Relaxed structures from a DFT study of Ir on Ta's site at the 1/2⟨111⟩ 71° mixed dislocation in Ta (Im-3m)

They can include metastable forms and reference structures, such as a clean host or a free molecule. Learned potentials proposed many of the starting structures, and made any amorphous part.

The defect in the dipole's cell (IrTa413), relaxed in PBEsol with the first 231 atoms held:
414
Lattice="30.8487 0 -0.4737 1.2608 27.9065 0.4453 0 0 8.5265" pbc="T T T"
Ta 14.874 15.332 0.028
Ta 7.152 10.682 0.148
Ta 10.999 13.112 0.087
Ta 7.092 15.407 0.147
Ta 19.155 22.257 0.098
Ta 10.897 8.396 0.165
Ta 3.28 12.8 0.208
Ta 23.549 24.294 0.231
Ta 4.018 3.467 0.433
Ta 8.194 5.916 0.442
Ta 27.9 21.998 0.473
Ta 8.321 1.388 0.553
Ta 12.544 3.618 0.685
Ta 25.194 19.517 0.75
Ta 13.573 13.009 0.996
Ta 13.613 17.757 0.997
Ta 17.624 19.985 0.979
Ta 9.647 20.142 1.04
Ta 5.534 22.376 1.026
Ta 13.698 22.417 1.038
Ta 1.227 24.447 0.955
Ta 9.606 24.735 1.019
Ta 5.402 26.893 0.951
Ta 6.077 8.172 1.098
Ta 9.707 10.812 1.052
Ta 5.829 12.969 1.112
Ta 9.69 15.467 1.05
Ta 5.74 17.719 1.105
Ta 21.946 22.139 1.067
Ta 17.883 24.565 1.094
Ta 13.751 26.983 1.077
Ta 1.963 15.114 1.179
Ta 1.703 19.909 1.154
Ta 26.382 24.253 1.28
Ta 2.677 1.157 1.415
Ta 6.875 3.611 1.431
Ta 30.835 22.162 1.491
Ta 11.108 1.388 1.567
Ta 11.217 5.923 1.664
Ta 31.465 17.425 1.678
Ta 27.564 19.526 1.82
Ta 8.526 8.387 1.937
Ta 16.213 17.662 1.913
Ta 20.225 19.872 1.871
Ta 4.061 24.584 1.924
Ta 8.203 26.988 1.936
Ta 12.26 10.707 1.957
Ta 8.401 13.1 2.016
Ta 12.291 15.434 1.957
Ta 8.356 17.796 2.011
Ta 4.319 20.026 2.043
Ta 12.322 20.127 1.968
Ta 16.417 22.349 1.992
Ta 8.263 22.433 1.974
Ta 12.353 24.729 1.994
Ta 4.626 10.489 2.079
Ta 4.515 15.278 2.082
Ta 24.877 21.99 2.094
Ta 20.705 24.43 2.068
Ta 16.543 26.885 2.065
Ta 5.258 5.752 2.266
Ta 29.218 24.302 2.327
Ta 5.515 1.293 2.397
Ta 9.711 3.66 2.478
Ta 13.907 1.295 2.568
Ta 22.75 19.713 2.738
Ta 30.013 19.743 2.659
Ta 2.568 26.757 2.815
Ta 10.998 13.112 2.929
Ta 14.874 15.332 2.871
Ta 10.988 17.809 2.925
Ta 14.983 20.069 2.899
Ta 2.786 22.284 2.927
Ta 19.155 22.257 2.94
Ta 10.982 22.448 2.926
Ta 6.848 24.683 2.892
Ta 10.978 27.022 2.926
Ta 10.897 8.396 3.007
Ta 7.152 10.682 2.99
Ta 7.092 15.407 2.989
Ta 3.157 17.596 3.046
Ta 6.974 20.103 2.959
Ta 15.106 24.668 2.965
Ta 3.28 12.8 3.051
Ta 23.549 24.294 3.073
Ta 4.018 3.467 3.275
Ta 8.194 5.916 3.284
Ta 27.9 21.998 3.315
Ta 8.321 1.388 3.396
Ta 12.544 3.618 3.527
Ta 25.193 19.517 3.592
Ta 13.573 13.009 3.838
Ta 13.613 17.757 3.839
Ta 17.624 19.985 3.821
Ta 1.227 24.447 3.798
Ta 5.402 26.893 3.793
Ta 6.078 8.172 3.94
Ta 9.707 10.812 3.894
Ta 9.69 15.466 3.893
Ta 5.74 17.719 3.947
Ta 9.647 20.142 3.882
Ta 21.946 22.139 3.909
Ta 5.534 22.376 3.869
Ta 13.698 22.417 3.88
Ta 17.883 24.565 3.937
Ta 9.606 24.735 3.861
Ta 13.751 26.983 3.919
Ta 5.829 12.969 3.954
Ta 1.963 15.114 4.021
Ta 1.703 19.909 3.996
Ta 26.382 24.253 4.122
Ta 2.677 1.157 4.257
Ta 6.875 3.611 4.273
Ta 30.835 22.162 4.333
Ta 11.108 1.388 4.409
Ta 11.216 5.923 4.506
Ta 31.465 17.425 4.52
Ta 27.564 19.526 4.662
Ta 20.225 19.872 4.714
Ta 8.527 8.387 4.779
Ta 12.26 10.707 4.799
Ta 12.291 15.434 4.799
Ta 16.213 17.662 4.755
Ta 12.322 20.127 4.81
Ta 16.417 22.349 4.834
Ta 8.263 22.433 4.816
Ta 4.061 24.584 4.767
Ta 12.353 24.729 4.836
Ta 8.203 26.988 4.778
Ta 4.626 10.489 4.921
Ta 8.401 13.1 4.858
Ta 4.515 15.278 4.924
Ta 8.356 17.796 4.853
Ta 4.319 20.026 4.885
Ta 24.877 21.99 4.937
Ta 20.705 24.43 4.911
Ta 16.543 26.885 4.907
Ta 5.258 5.752 5.108
Ta 5.515 1.293 5.239
Ta 29.218 24.302 5.169
Ta 9.711 3.66 5.32
Ta 13.907 1.295 5.41
Ta 30.013 19.743 5.501
Ta 22.75 19.713 5.581
Ta 14.874 15.332 5.713
Ta 14.984 20.069 5.741
Ta 6.848 24.683 5.734
Ta 2.568 26.757 5.657
Ta 10.897 8.396 5.849
Ta 7.152 10.682 5.833
Ta 10.999 13.113 5.771
Ta 7.092 15.407 5.831
Ta 10.988 17.809 5.767
Ta 6.974 20.103 5.801
Ta 2.786 22.284 5.769
Ta 19.155 22.257 5.782
Ta 10.982 22.448 5.768
Ta 15.106 24.668 5.807
Ta 10.978 27.022 5.768
Ta 3.28 12.8 5.893
Ta 3.157 17.596 5.889
Ta 23.549 24.295 5.915
Ta 4.018 3.467 6.117
Ta 8.194 5.916 6.127
Ta 8.321 1.388 6.238
Ta 27.899 21.998 6.158
Ta 12.544 3.618 6.369
Ta 25.194 19.517 6.434
Ta 1.227 24.447 6.64
Ta 5.402 26.893 6.635
Ta 9.707 10.812 6.736
Ta 13.573 13.009 6.68
Ta 9.69 15.467 6.735
Ta 13.613 17.757 6.681
Ta 17.624 19.985 6.663
Ta 9.647 20.142 6.724
Ta 5.534 22.376 6.711
Ta 13.698 22.417 6.722
Ta 9.606 24.735 6.703
Ta 6.077 8.172 6.782
Ta 5.829 12.969 6.796
Ta 5.74 17.719 6.789
Ta 1.703 19.909 6.838
Ta 21.946 22.139 6.751
Ta 17.883 24.565 6.779
Ta 13.751 26.983 6.761
Ta 1.963 15.114 6.864
Ta 26.382 24.253 6.964
Ta 2.677 1.157 7.099
Ta 6.875 3.611 7.115
Ta 30.835 22.162 7.175
Ta 11.108 1.388 7.251
Ta 11.217 5.923 7.347
Ta 31.465 17.425 7.362
Ta 27.564 19.526 7.504
Ta 8.527 8.387 7.621
Ta 12.26 10.707 7.641
Ta 12.291 15.434 7.642
Ta 16.213 17.662 7.598
Ta 20.225 19.872 7.555
Ta 4.061 24.584 7.609
Ta 8.203 26.988 7.62
Ta 8.401 13.1 7.7
Ta 8.356 17.796 7.695
Ta 4.319 20.026 7.727
Ta 12.322 20.127 7.653
Ta 16.417 22.349 7.676
Ta 8.263 22.433 7.659
Ta 12.353 24.729 7.678
Ta 16.543 26.885 7.75
Ta 4.626 10.49 7.763
Ta 4.515 15.278 7.767
Ta 24.877 21.99 7.778
Ta 20.705 24.43 7.752
Ta 5.258 5.752 7.95
Ta 29.218 24.303 8.01
Ta 5.515 1.293 8.081
Ta 9.712 3.66 8.162
Ta 13.907 1.295 8.252
Ta 30.014 19.743 8.343
Ta 22.751 19.713 8.422
Ta 2.568 26.757 8.5
Ta 10.988 17.809 8.61
Ta 6.974 20.103 8.643
Ta 14.983 20.069 8.584
Ta 2.786 22.284 8.612
Ta 10.982 22.448 8.611
Ta 6.848 24.683 8.577
Ta 15.106 24.668 8.65
Ta 10.978 27.022 8.611
Ta 3.157 17.596 8.731
Ta 22.344 0.933 -0.166
Ta 18.216 3.351 -0.181
Ta 30.35 10.193 -0.194
Ta 30.262 14.943 -0.198
Ta 26.485 3.178 -0.096
Ta 22.405 5.511 -0.128
Ta 30.553 5.539 -0.116
Ta 26.431 7.775 -0.131
Ta 18.468 7.927 -0.056
Ta 22.486 10.144 -0.089
Ta 26.403 12.447 -0.129
Ta 22.52 14.896 -0.086
Ta 30.69 1.022 -0.036
Ta 14.782 10.531 0.032
Ta 18.662 12.706 -0.029
Ta 3.539 8.005 0.232
Ta 19.363 26.752 0.203
Ta 27.772 26.526 0.362
Ta 16.733 1.162 0.709
Ta 25.113 0.896 0.834
Ta 20.988 3.244 0.783
Ta 25.103 5.48 0.834
Ta 16.944 5.657 0.82
Ta 29.12 7.81 0.789
Ta 25.099 10.093 0.832
Ta 28.998 12.501 0.769
Ta 25.092 14.794 0.829
Ta 28.939 17.229 0.767
Ta 29.239 3.234 0.866
Ta 21.125 7.847 0.86
Ta 17.315 10.371 0.938
Ta 21.218 12.578 0.876
Ta 17.433 15.197 0.939
Ta 21.311 17.377 0.881
Ta 13.342 8.198 1.019
Ta 2.086 10.318 1.183
Ta 22.187 26.618 1.189
Ta 2.457 5.63 1.301
Ta 30.577 26.622 1.362
Ta 19.553 1.03 1.688
Ta 15.393 3.483 1.69
Ta 27.727 10.111 1.746
Ta 27.688 14.807 1.742
Ta 27.886 0.931 1.823
Ta 23.741 3.198 1.765
Ta 27.815 5.487 1.784
Ta 19.689 5.573 1.767
Ta 23.773 7.788 1.811
Ta 19.891 10.24 1.846
Ta 23.803 12.464 1.8
Ta 19.974 15.048 1.847
Ta 23.832 17.201 1.799
Ta 15.872 8.04 1.887
Ta 16.12 12.859 1.907
Ta 0.725 12.634 2.148
Ta 0.923 7.888 2.183
Ta 24.985 26.527 2.19
Ta 1.18 3.331 2.306
Ta 30.262 14.943 2.645
Ta 22.344 0.938 2.679
Ta 26.477 3.192 2.744
Ta 18.22 3.353 2.662
Ta 22.396 5.495 2.708
Ta 30.549 5.542 2.728
Ta 14.151 5.774 2.692
Ta 26.452 7.776 2.705
Ta 22.478 10.161 2.747
Ta 30.347 10.19 2.65
Ta 26.398 12.435 2.712
Ta 26.384 17.098 2.706
Ta 30.688 1.023 2.806
Ta 18.482 7.929 2.784
Ta 18.664 12.706 2.815
Ta 22.519 14.894 2.758
Ta 18.781 17.537 2.82
Ta 14.783 10.531 2.875
Ta 19.364 26.753 3.046
Ta 3.538 8.005 3.075
Ta 27.772 26.528 3.205
Ta 16.735 1.165 3.552
Ta 20.999 3.259 3.634
Ta 29.104 7.812 3.639
Ta 28.996 12.502 3.609
Ta 28.939 17.23 3.608
Ta 25.113 0.899 3.673
Ta 29.237 3.236 3.707
Ta 25.093 5.502 3.683
Ta 16.949 5.659 3.661
Ta 21.149 7.85 3.709
Ta 25.086 10.075 3.68
Ta 21.223 12.568 3.723
Ta 25.093 14.792 3.67
Ta 21.311 17.376 3.724
Ta 17.315 10.369 3.778
Ta 17.434 15.196 3.782
Ta 13.342 8.198 3.86
Ta 2.083 10.318 4.024
Ta 22.188 26.621 4.031
Ta 2.454 5.63 4.144
Ta 30.577 26.623 4.203
Ta 19.555 1.033 4.53
Ta 15.394 3.484 4.531
Ta 23.74 3.206 4.605
Ta 27.811 5.492 4.624
Ta 19.698 5.576 4.608
Ir 23.774 7.794 4.628
Ta 27.721 10.111 4.586
Ta 23.802 12.461 4.64
Ta 27.688 14.808 4.585
Ta 23.832 17.2 4.641
Ta 27.886 0.932 4.666
Ta 15.873 8.04 4.73
Ta 19.895 10.243 4.685
Ta 16.122 12.858 4.749
Ta 19.976 15.044 4.688
Ta 0.919 7.888 5.026
Ta 0.725 12.633 4.99
Ta 24.985 26.529 5.032
Ta 1.179 3.332 5.147
Ta 22.345 0.936 5.522
Ta 18.22 3.353 5.504
Ta 22.417 5.532 5.549
Ta 14.153 5.773 5.533
Ta 26.411 7.779 5.548
Ta 30.348 10.191 5.493
Ta 26.397 12.436 5.548
Ta 30.262 14.942 5.487
Ta 26.384 17.098 5.547
Ta 30.688 1.024 5.648
Ta 26.476 3.193 5.58
Ta 30.55 5.541 5.57
Ta 18.485 7.929 5.619
Ta 22.497 10.128 5.591
Ta 22.52 14.894 5.6
Ta 14.784 10.531 5.717
Ta 18.664 12.707 5.657
Ta 18.781 17.537 5.662
Ta 3.539 8.005 5.917
Ta 19.363 26.752 5.888
Ta 27.771 26.529 6.046
Ta 16.735 1.163 6.393
Ta 25.114 0.9 6.516
Ta 29.236 3.236 6.549
Ta 20.998 3.256 6.469
Ta 25.114 5.464 6.525
Ta 16.949 5.659 6.502
Ta 21.106 7.847 6.55
Ta 29.105 7.811 6.474
Ta 25.108 10.11 6.522
Ta 28.995 12.501 6.452
Ta 25.094 14.792 6.512
Ta 28.939 17.229 6.451
Ta 17.317 10.369 6.62
Ta 21.223 12.567 6.561
Ta 17.433 15.198 6.623
Ta 21.311 17.376 6.566
Ta 13.343 8.198 6.702
Ta 2.084 10.318 6.866
Ta 22.186 26.62 6.872
Ta 2.455 5.631 6.985
Ta 30.577 26.624 7.045
Ta 19.555 1.032 7.374
Ta 23.737 3.199 7.444
Ta 15.393 3.483 7.372
Ta 19.693 5.569 7.448
Ta 23.772 7.789 7.444
Ta 27.725 10.11 7.426
Ta 27.69 14.812 7.427
Ta 27.889 0.928 7.509
Ta 27.817 5.488 7.464
Ta 19.888 10.242 7.526
Ta 23.802 12.466 7.482
Ta 19.976 15.043 7.531
Ta 23.831 17.201 7.483
Ta 15.869 8.04 7.572
Ta 16.122 12.859 7.591
Ta 0.726 12.634 7.831
Ta 0.92 7.888 7.869
Ta 24.985 26.527 7.873
Ta 1.18 3.332 7.989
Ta 14.149 5.773 8.376
Ta 26.384 17.098 8.39
Ta 18.781 17.537 8.504

The defect in the perfect supercell (IrTa215), relaxed in PBEsol with the first 36 atoms held:
216
Lattice="21.4369 0 -0.9474 12.0583 20.8855 0 0 0 8.5265" pbc="T T T"
Ta 8.039 9.283 0
Ta 12.058 11.603 0
Ta 24.117 13.924 0
Ta 20.097 16.244 0
Ta 10.719 9.283 0.947
Ta 6.699 11.603 0.947
Ta 18.757 13.924 0.947
Ta 22.777 16.244 0.947
Ta 9.379 6.962 1.895
Ta 9.379 11.603 1.895
Ta 21.437 13.924 1.895
Ta 21.437 18.565 1.895
Ta 8.039 9.283 2.842
Ta 12.058 11.603 2.842
Ta 24.117 13.924 2.842
Ta 20.097 16.244 2.842
Ta 10.719 9.283 3.79
Ta 6.699 11.603 3.79
Ta 18.757 13.924 3.79
Ta 22.777 16.244 3.79
Ta 9.379 6.962 4.737
Ta 9.379 11.603 4.737
Ta 21.437 13.924 4.737
Ta 21.437 18.565 4.737
Ta 8.039 9.283 5.684
Ta 12.058 11.603 5.684
Ta 24.117 13.924 5.684
Ta 20.097 16.244 5.684
Ta 10.719 9.283 6.632
Ta 6.699 11.603 6.632
Ta 18.757 13.924 6.632
Ta 22.777 16.244 6.632
Ta 9.379 6.962 7.579
Ta 9.379 11.603 7.579
Ta 21.437 13.924 7.579
Ta 21.437 18.565 7.579
Ta 21.42 0.032 -0.939
Ta 8.037 0.001 -0.001
Ta 16.094 0.009 -0.001
Ta 4.004 2.321 -0.002
Ta 12.064 2.321 0.003
Ir 20.096 2.32 -0.001
Ta 8.037 4.641 0
Ta 16.094 4.631 -0.001
Ta 24.1 4.632 0
Ta 20.098 6.941 0
Ta 4.015 6.958 0.001
Ta 12.062 6.96 0
Ta 16.081 9.278 -0.003
Ta 24.114 9.278 0.003
Ta 20.098 11.598 0
Ta 8.04 13.926 -0.001
Ta 16.077 13.924 -0.001
Ta 28.139 16.25 -0.003
Ta 12.057 16.251 0
Ta 16.073 18.57 0
Ta 24.12 18.567 0
Ta 32.155 18.586 -0.001
Ta 2.663 0.01 0.947
Ta 10.721 0 0.947
Ta 18.773 0.032 0.938
Ta 6.694 2.321 0.944
Ta 14.754 2.321 0.949
Ta 22.742 2.32 0.939
Ta 10.721 4.641 0.948
Ta 18.775 4.609 0.938
Ta 22.77 6.949 0.948
Ta 6.695 6.96 0.947
Ta 14.743 6.957 0.947
Ta 18.758 9.276 0.946
Ta 14.738 11.603 0.948
Ta 22.776 11.601 0.948
Ta 10.718 13.929 0.947
Ta 26.796 13.924 0.947
Ta 14.735 16.249 0.95
Ta 30.816 16.251 0.947
Ta 18.754 18.567 0.947
Ta 26.8 18.569 0.946
Ta 5.353 0.003 1.894
Ta 13.405 0.004 1.895
Ta 9.379 2.32 1.895
Ta 17.412 2.319 1.906
Ta 5.353 4.638 1.894
Ta 13.405 4.638 1.895
Ta 21.438 4.644 1.901
Ta 17.426 6.949 1.887
Ta 25.45 6.958 1.896
Ta 5.357 9.28 1.896
Ta 13.4 9.281 1.893
Ta 21.437 9.275 1.895
Ta 17.418 11.602 1.894
Ta 25.455 11.602 1.896
Ta 13.396 13.926 1.895
Ta 17.416 16.248 1.896
Ta 25.458 16.245 1.893
Ta 13.391 18.578 1.895
Ta 29.483 18.578 1.886
Ta 8.037 0.001 2.841
Ta 16.09 0.005 2.839
Ta 4.004 2.32 2.834
Ta 12.059 2.321 2.845
Ta 20.098 2.32 2.816
Ta 8.038 4.64 2.841
Ta 16.09 4.635 2.84
Ta 24.105 4.633 2.84
Ta 20.097 6.948 2.84
Ta 12.061 6.961 2.841
Ta 16.081 9.278 2.84
Ta 24.116 9.281 2.845
Ta 20.097 11.601 2.841
Ta 8.038 13.925 2.841
Ta 16.076 13.925 2.842
Ta 28.139 16.25 2.84
Ta 12.057 16.253 2.843
Ta 16.072 18.569 2.843
Ta 24.12 18.566 2.841
Ta 32.154 18.579 2.84
Ta 12.059 20.88 2.851
Ta 2.668 0.008 3.787
Ta 10.718 0 3.789
Ta 18.764 0.013 3.786
Ta 6.693 2.321 3.788
Ta 14.736 2.319 3.798
Ta 22.762 2.32 3.785
Ta 10.718 4.641 3.79
Ta 18.765 4.629 3.785
Ta 6.697 6.96 3.789
Ta 14.741 6.959 3.787
Ta 22.777 6.963 3.798
Ta 18.759 9.279 3.786
Ta 14.738 11.603 3.789
Ta 22.776 11.602 3.79
Ta 10.717 13.927 3.789
Ta 26.798 13.926 3.788
Ta 14.737 16.246 3.793
Ta 30.816 16.249 3.787
Ta 18.756 18.566 3.789
Ta 26.799 18.568 3.787
Ta 5.355 0.001 4.735
Ta 13.402 0.001 4.738
Ta 21.429 0.013 4.739
Ta 9.379 2.321 4.737
Ta 17.432 2.321 4.74
Ta 5.355 4.641 4.735
Ta 13.402 4.64 4.738
Ta 21.431 4.628 4.739
Ta 17.418 6.964 4.728
Ta 5.358 9.282 4.738
Ta 13.398 9.281 4.736
Ta 21.437 9.278 4.739
Ta 17.419 11.601 4.736
Ta 25.455 11.601 4.738
Ta 13.397 13.925 4.738
Ta 17.417 16.245 4.737
Ta 25.457 16.245 4.736
Ta 13.399 18.563 4.745
Ta 29.476 18.563 4.728
Ta 8.039 0 5.684
Ta 16.089 0.008 5.686
Ta 4.021 2.322 5.675
Ta 12.065 2.32 5.685
Ta 20.096 2.322 5.708
Ta 8.039 4.641 5.684
Ta 16.09 4.634 5.686
Ta 24.104 4.636 5.686
Ta 20.099 6.949 5.685
Ta 4.016 6.959 5.686
Ta 12.06 6.96 5.685
Ta 16.079 9.281 5.681
Ta 24.114 9.277 5.686
Ta 20.098 11.6 5.685
Ta 8.04 13.925 5.683
Ta 16.077 13.924 5.685
Ta 12.056 16.248 5.687
Ta 28.137 16.246 5.681
Ta 16.075 18.568 5.686
Ta 24.119 18.567 5.684
Ta 32.155 18.579 5.686
Ta 2.668 0.007 6.632
Ta 10.72 0.002 6.632
Ta 6.698 2.321 6.628
Ta 14.754 2.321 6.639
Ta 10.72 4.641 6.633
Ta 18.756 4.647 6.622
Ta 22.77 6.949 6.639
Ta 6.696 6.961 6.633
Ta 14.744 6.957 6.631
Ta 18.759 9.274 6.63
Ta 14.739 11.602 6.632
Ta 22.778 11.602 6.633
Ta 10.719 13.926 6.633
Ta 26.797 13.925 6.631
Ta 14.735 16.249 6.633
Ta 30.816 16.253 6.631
Ta 18.755 18.566 6.633
Ta 26.803 18.569 6.63
Ta 30.814 20.882 6.624
Ta 5.353 0.004 7.578
Ta 13.405 0.003 7.579
Ta 1.345 2.323 7.567
Ta 9.379 2.321 7.578
Ta 17.453 2.321 7.586
Ta 5.353 4.638 7.578
Ta 13.405 4.639 7.579
Ta 21.421 4.609 7.587
Ta 17.425 6.95 7.578
Ta 5.358 9.282 7.581
Ta 13.4 9.279 7.578
Ta 21.437 9.276 7.579
Ta 17.419 11.601 7.578
Ta 25.456 11.603 7.579
Ta 13.398 13.925 7.58
Ta 17.416 16.246 7.581
Ta 25.459 16.247 7.578
Ta 13.39 18.578 7.586
Ta 29.483 18.578 7.577
